Task: estimate the PBEsol on r²SCAN+rVV10 geometries result for a free-standing wurtzite (P6_3mc) ZnO(0001) slab with 7 cation layers (2×2 cell, with 2 × (OH⁻ added on the positive face and H⁺ added on the negative face), doped with 1 Ga for Zn and 1 N for O per 36 Å² cell, dopants in the outermost cation layer at the polarization's negative face) (remark: not checked against measurements).
Answer: solution energy (taking up β-Ga2O3 and NH3 and giving off wurtzite ZnO and H2O) 0.028 eV per Ga

Task: estimate the LDA on r²SCAN+rVV10 geometries result for a free-standing ZrO2 slab (parent phase: monoclinic P21/c, orientation: (001), cation layers: 6) (2×1 cell, bare, doped with 2 Ga for Zr and 1 O vacancy per 54 Å² cell, dopants in the middle layers) (remark: not checked against measurements; the doped film is only metastable).
Answer: solution energy (taking up β-Ga2O3 and giving off monoclinic ZrO2) 0.961 eV per Ga and magnitude of the change on doping in the vacuum-level step 0.06 eV

Q: What does r²SCAN+rVV10 give for an isolated slab of 7 cation layers cleaved from bulk α-Al2O3 (corundum, R-3c) along the (0001) plane (indexed on a 4.8 × 4.8 × 13.0 Å cell, 2×2 cell, bare, doped with 1 Ga for Al per 78 Å² cell, dopants in the middle layers) (remark: not checked against measurements)?
A: The solution energy (taking up β-Ga2O3 and giving off corundum) is 0.142 eV per Ga and the magnitude of the change on doping in the vacuum-level step is 0.09 eV.

Task: estimate the r²SCAN on r²SCAN+rVV10 geometries result for an unsupported (110) slab of rutile TiO2 (space group P42/mnm) containing 6 cation layers (2×1 cell, bare, doped with 2 Ga for Ti and 1 O vacancy per 38 Å² cell, dopants in the outermost cation layer) (remark: not checked against measurements).
Answer: solution energy (taking up β-Ga2O3 and giving off rutile TiO2) 0.626 eV per Ga and change on doping in the vacuum-level step (face near the dopants minus far face) -0.34 eV